Sr2HfNbO6 in P4/mmm; DFT (PBEsol); density of states N(E) averaged over approximately E_F ± 0.2 eV: 0.239 states/eV per atom
CMgPbSe in R3m; r2SCAN+D3(BJ); density of states N(E) averaged over approximately E_F ± 0.2 eV: 0.133 states/eV per atom
CoPdPtRu in Pmmm; DFT (PBE); density of states N(E) averaged over approximately E_F ± 0.2 eV: 1.447 states/eV per atom; ⟨v_F⟩: 3.044 10⁵ m/s; spin polarisation near the Fermi level: -14.84 %; maximum local spin moment: 1.907 μ_B
YHf2Zr in Pmm2, +1.2% uniaxial strain along [001]; PW91; density of states N(E) averaged over approximately E_F ± 0.2 eV: 0.832 states/eV per atom; ⟨v_F⟩: 2.812 10⁵ m/s
C2N2Nb3Ta in Pmm2, -0.75% (100) biaxial strain; DFT (PBEsol) (remark: doubtful: the k-mesh, or the interpolation on it, may be too coarse); density of states N(E) averaged over approximately E_F ± 0.2 eV: 0.451 states/eV per atom
MoNbRe2 in C2/m; DFT (PBE); density of states N(E) averaged over approximately E_F ± 0.2 eV: 0.750 states/eV per atom; ⟨v_F⟩: 6.155 10⁵ m/s
hcp hafnium metal; LDA (VWN); density of states N(E) averaged over approximately E_F ± 0.2 eV: 0.829 states/eV per atom; ⟨v_F⟩: 3.817 10⁵ m/s; Drude ħω_p (rms average over x, y and z): 4.233 eV; unscreened plasma energy in the basal plane: 4.154 eV; Drude ħω_p (c-axis component): 4.387 eV; ρ_0λ averaged over transport directions: 13.64 10⁻¹⁶ Ω m²
NiPdSi2 in Pmn21, +1.2% [010] uniaxial strain; DFT (PBEsol); density of states N(E) averaged over approximately E_F ± 0.2 eV: 0.256 states/eV per atom; strain energy per atom: 1.118 meV per atom; uniaxial stress (tension positive): 2.124 GPa
InLiO in P4/mmm; AM05; density of states N(E) averaged over approximately E_F ± 0.2 eV: 0.149 states/eV per atom
Na2Mn2CS in P4mm; LAK; density of states N(E) averaged over approximately E_F ± 0.2 eV: 0.421 states/eV per atom; spin polarisation near the Fermi level: -7.74 %; maximum local spin moment: 2.060 μ_B
AsNb4P3 in C2; DFT (PBEsol) (remark: doubtful); density of states N(E) averaged over approximately E_F ± 0.2 eV: 0.113 states/eV per atom
MnRu in Pm-3m; DFT (PBE); density of states N(E) averaged over approximately E_F ± 0.2 eV: 0.622 states/eV per atom; ⟨v_F⟩: 5.044 10⁵ m/s; spin polarisation near the Fermi level: 66.68 %; Voigt–Reuss–Hill shear modulus: 106.3 GPa; E_Hill: 273.0 GPa; C11: 293.7 GPa
Pd2SeTe in P-6m2, +1% (0001) biaxial strain; DFT (r2SCAN); density of states N(E) averaged over approximately E_F ± 0.2 eV: 0.539 states/eV per atom
SSeTi in P-3m1, -2% [1-100] uniaxial strain; DFT-LDA; density of states N(E) averaged over approximately E_F ± 0.2 eV: 0.287 states/eV per atom
HfSiTa in Amm2, +3% [010] uniaxial strain; WC; density of states N(E) averaged over approximately E_F ± 0.2 eV: 0.734 states/eV per atom
VTe2, sheet, on the lattice of TaTe2; DFT-LDA (remark: doubtful); density of states N(E) averaged over approximately E_F ± 0.2 eV: 0.649 states/eV per atom; spin polarisation near the Fermi level: 3.87 %